Computed values

With r²SCAN+U, we obtain for Ti2O3 (Pbcn) a magnetic moment of 0.00 μB/atom.
Calculations on monoclinic FeNiHTeO₆ (P2₁, no. 4) with r²SCAN+U yield a bulk modulus of 162 GPa.
Calculations on monoclinic Sb₂F₇ (P2₁/m, no. 11) with r²SCAN+rVV10 yield a bulk modulus of 26 GPa.
With AFQMC on cohesion (with the RPA's size correction), we obtain for monoclinic Sn₃S₄ (C2/m, no. 12) a cohesive energy by AFQMC of 3.64 eV per atom and a share of the cohesive energy that comes from correlation of 56 %.
Calculations on tetragonal RuO₂ (P4₂/mnm, no. 136) with PBEsol yield a computed band gap of 0.00 eV. Measurements on it find a band gap of 0 eV (rutile, metallic, no gap).
Calculations on orthorhombic Al₁₀Ge₂O₁₉ (Cmc2₁, no. 36) with r2SCAN yield a magnetic moment of 0.00 μB/atom.
With r²SCAN+U+rVV10, we obtain for monoclinic VSn₃O₅ (C2/m, no. 12) (remark: the magnetic order is undecided) a largest atomic moment of 0.71 μB, a magnetisation of 0.00 T and a lead of parallel spins over the best other order of 0.0 meV per magnetic atom.
Calculations on the (102) face of beta-Cu₂BaS₂ with r2SCAN yield a surface energy of 0.50 J/m2.
Calculations on KTaO3 (Pm-3m) with PBEsol yield a bulk modulus of 203 GPa. Measurements on it find a bulk modulus of 235 GPa (cubic perovskite, adiabatic).
Calculations on rhombohedral Ir₂Ba₂S₅ (R-3m, no. 166) with r2SCAN yield a volume of 21.8 Å³/atom.
Calculations on orthorhombic NbCoF₆ (Cmmm, no. 65) with r²SCAN+U yield a volume of 13.4 Å³/atom.
With r²SCAN+rVV10, we obtain for tetragonal AsTeO₄Br (I4/mmm, no. 139) a magnetic moment of 0.00 μB/atom.
With r²SCAN+U, we obtain for orthorhombic Ir₂CoNiO₆ (Pmn2₁, no. 31) a volume of 10.2 Å³/atom.
With r2SCAN, we obtain for the (20-1) surface of Mo4As3 (C2/m) (remark: perhaps lowered by a distortion) a surface energy of 1.28 J/m2.
With r²SCAN+rVV10, we obtain for monoclinic Ta₂Cu₂Se₅ (P2₁, no. 4) a formation energy of -0.69 eV/atom.
With r2SCAN, we obtain for K3TlTi2Nb2Te8 (P-3m1) (remark: the magnetic order is undecided) a magnetic moment of 0.13 μB/atom.
With r2SCAN, we obtain for Cu3ZrO5 (P21/c) a formation energy of -1.72 eV/atom.
With r2SCAN, we obtain for trigonal GaAuMn₆Nb₄ (P-3m1, no. 164) a bulk modulus of 127 GPa.
Calculations on Zr3TiB8 (P6/mmm) with r2SCAN yield a formation energy of -1.06 eV/atom.
Calculations on monoclinic WPt₂O₅ (Pm, no. 6) with r2SCAN yield a density of 9.74 g/cm³, an energy above competing phases of 78 meV/atom, a cohesive energy of 5.52 eV/atom and a states at Fermi level of 0.22 per eV per atom.
Calculations on orthorhombic HfNi₃O₅ (Pmma, no. 51) with r²SCAN+U yield a density of 7.46 g/cm³ and an energy above competing phases of 51 meV/atom.
With r2SCAN, we obtain for rhombohedral Co₃WB₂ (R-3m, no. 166) a volume of 9.3 Å³/atom.
With DD-r²SCANH with spin-orbit coupling, we obtain for BaCO3 (P-6c2) a computed band gap of 7.58 eV.
Calculations on tetragonal AuHfGeAs (P4/nmm, no. 129) with r2SCAN yield a magnetic moment of 0.00 μB/atom.